Simulation summary

MACE-MPA-0 (machine-learned potential) gives Ta2NbN3 (Amm2) a minimum optical phonon frequency ω_min at the Γ point (imaginary modes negative) of 103.9 1/cm.

PET-MAD-S 1.6 (machine-learned potential) gives Ta2VC3 (Immm) a minimum optical phonon frequency ω_min at the Γ point (imaginary modes negative) of 94.09 1/cm.

PET-OMat-S (machine-learned potential) predicts that Ta3Ge4Si2 (C2) has a minimum optical phonon frequency ω_min at the Γ point (imaginary modes negative) of 89.31 1/cm.

GGA-PBEsol gives TiNbCN (P4/mmm) a minimum optical phonon frequency ω_min at the Γ point (imaginary modes negative) of 235.1 1/cm.

PET-OMAD-S (machine-learned potential) gives ZrTiSi2 (Pmn2_1) a minimum optical phonon frequency ω_min at the Γ point (imaginary modes negative) of 154.3 1/cm.

MACE-MPA-0 (machine-learned potential) predicts that PtGeO3 (Cc) has a minimum optical phonon frequency ω_min at the Γ point (imaginary modes negative) of 78.26 1/cm.

PET-OMat-S (machine-learned potential) gives GaAl2N2As (I-4m2) a minimum optical phonon frequency ω_min at the Γ point (imaginary modes negative) of 127.2 1/cm.

SevenNet-l3i5 (machine-learned potential) predicts that HfWN2 (P-6m2) has a minimum optical phonon frequency ω_min at the Γ point (imaginary modes negative) of 93.39 1/cm.

PET-OMAD-S (machine-learned potential) predicts that Ti2GaAs3 (P-6m2) has a minimum optical phonon frequency ω_min at the Γ point (imaginary modes negative) of 87.25 1/cm.

GGA-PBE gives MgZn4Te5 (R3m) a minimum optical phonon frequency ω_min at the Γ point (imaginary modes negative) of 26.40 1/cm.

GGA-PBEsol gives HfZr2CN2 (P-3m1) a minimum optical phonon frequency ω_min at the Γ point (imaginary modes negative) of 116.0 1/cm.

GGA-PBEsol predicts that WMoC (P3m1) has a minimum optical phonon frequency ω_min at the Γ point (imaginary modes negative) of 163.9 1/cm.

GGA-PBE predicts that CuGaSSe (Cc) has a minimum optical phonon frequency ω_min at the Γ point (imaginary modes negative) of 68.77 1/cm.

PET-OMat-S (machine-learned potential) predicts that Pt5NiSi3 (Amm2) has a minimum optical phonon frequency ω_min at the Γ point (imaginary modes negative) of 40.74 1/cm.

PBE+D3(BJ) predicts that In6Se5S (Cm) has a minimum optical phonon frequency ω_min at the Γ point (imaginary modes negative) of 38.65 1/cm.

Stillinger-Weber (force field) predicts that Zn3STe2 (I-4m2) has a minimum optical phonon frequency ω_min at the Γ point (imaginary modes negative) of 74.92 1/cm.

DFT-LDA gives MoGeSi (I4mm) a minimum optical phonon frequency ω_min at the Γ point (imaginary modes negative) of 203.5 1/cm.

DFT-LDA gives GeSb2Se2Te2 (R3m) a minimum optical phonon frequency ω_min at the Γ point (imaginary modes negative) of 46.81 1/cm.

PET-MAD-S 1.6 (machine-learned potential) gives ZrTi5N6 (C2/m) a minimum optical phonon frequency ω_min at the Γ point (imaginary modes negative) of 161.5 1/cm.

GGA-PBEsol predicts that AuCuSn8 (C222) has a minimum optical phonon frequency ω_min at the Γ point (imaginary modes negative) of 33.37 1/cm.

PET-MAD-S 1.6 (machine-learned potential) predicts that ZrTiGeSi3 (C2) has a minimum optical phonon frequency ω_min at the Γ point (imaginary modes negative) of 114.2 1/cm.

PET-OMat-S (machine-learned potential) gives In3Al2As4Sb (R3m) a minimum optical phonon frequency ω_min at the Γ point (imaginary modes negative) of 30.04 1/cm.

MACE-MPA-0 (machine-learned potential) gives MgHf2O5 (Cmcm) a minimum optical phonon frequency ω_min at the Γ point (imaginary modes negative) of 61.41 1/cm.

SevenNet-0+D3(BJ) (machine-learned potential) predicts that NaLaOSe (R3m) has a minimum optical phonon frequency ω_min at the Γ point (imaginary modes negative) of 107.9 1/cm.

rVV10 predicts that B2CTe (R3m) has a minimum optical phonon frequency ω_min at the Γ point (imaginary modes negative) of 147.3 1/cm.

PET-MAD-S 1.6 (machine-learned potential) gives WMoGeSi3 (Amm2) a minimum optical phonon frequency ω_min at the Γ point (imaginary modes negative) of 164.8 1/cm.

GGA-PBE predicts that VAg3 (Pm-3m) has a minimum optical phonon frequency ω_min at the Γ point (imaginary modes negative) of 103.8 1/cm.

Stillinger-Weber (force field) predicts that HgZnSeTe (R3m) has a minimum optical phonon frequency ω_min at the Γ point (imaginary modes negative) of 56.52 1/cm.

GGA-PBE gives NbMoN2 (P-6m2) a minimum optical phonon frequency ω_min at the Γ point (imaginary modes negative) of 150.7 1/cm.

PET-MAD-S 1.6+D3(BJ) (machine-learned potential) gives Bi2Sb2SeTe5 (C2/m) a minimum optical phonon frequency ω_min at the Γ point (imaginary modes negative) of 38.03 1/cm.

SevenNet-0 (machine-learned potential) gives iron palladium (P6_3/mmc) a minimum optical phonon frequency ω_min at the Γ point (imaginary modes negative) of 56.10 1/cm.

PET-MAD-S 1.6 (machine-learned potential) predicts that IrAgTe4 (P2_1/c) has a minimum optical phonon frequency ω_min at the Γ point (imaginary modes negative) of 26.62 1/cm.